First-principles data

[r2SCAN meta-GGA] hexagonal Co2AsTe (P-6m2): optical dielectric constant (real part, 633 nm) = -5.9, imaginary part of the dielectric constant at a wavelength of 633 nm = 19
[r2SCAN meta-GGA] orthorhombic Cu3Au3Al2 intermetallic (Immm): optical dielectric constant (real part, 633 nm) = -15, imaginary part of the dielectric constant at a wavelength of 633 nm = 8.6
[r2SCAN meta-GGA] trigonal Hf4Sn2CN (P-3m1): optical dielectric constant (real part, 633 nm) = 1.3, imaginary part of the dielectric constant at a wavelength of 633 nm = 16
[r2SCAN meta-GGA] tetragonal CaMg8Zn4 intermetallic (I4/mmm): optical dielectric constant (real part, 633 nm) = -25, imaginary part of the dielectric constant at a wavelength of 633 nm = 21